Crystal  Space group  Case  Functional  Result
trigonal ReSnS3Se  P3m1  -  PBE+D3(BJ)  density of states within about 0.4 eV of the Fermi level 0.424 states/eV per atom
CaCd2  P63/mmc  -  revPBE  density of states within about 0.4 eV of the Fermi level 0.514 states/eV per atom; shear modulus (Hill average) 25.81 GPa; Young's modulus (Hill average) 64.00 GPa; elastic constant C11 73.48 GPa; elastic constant C12 23.50 GPa; elastic constant C13 20.89 GPa
monoclinic In4Ag6AuPd  Cm  -  WC  density of states within about 0.4 eV of the Fermi level 0.304 states/eV per atom
orthorhombic TiCrCuS4  Imma  (100) biaxial strain, ε = +1%  DFT-PBEsol  density of states within about 0.4 eV of the Fermi level 0.318 states/eV per atom; spin polarisation near the Fermi level 31.09 %; largest spin moment on one atom 2.684 μB; energy relative to the unstrained cell 1.596 meV/atom; mean in-plane stress, positive in tension 1.692 GPa
monoclinic Sn2Cu5Ag  Pm  -  DFT-PBEsol  density of states within about 0.4 eV of the Fermi level 0.257 states/eV per atom
orthorhombic Ti3CN2  Cmcm  -  LDA (VWN)  density of states within about 0.4 eV of the Fermi level 0.357 states/eV per atom
trigonal VNb4HfN6  P3m1  -  DFT-r2SCAN  density of states within about 0.4 eV of the Fermi level 0.517 states/eV per atom
orthorhombic WTaN2  Pmm2  Pmm2 configuration, 33% heteroatomic pairs  DFT-r2SCAN  density of states within about 0.4 eV of the Fermi level 0.367 states/eV per atom